Simulation summary

We ran r²SCAN on Ni₂NbScP₂ (P2₁/m, #11) and found that its root-mean-square Fermi velocity is 2.58 10⁵ m/s.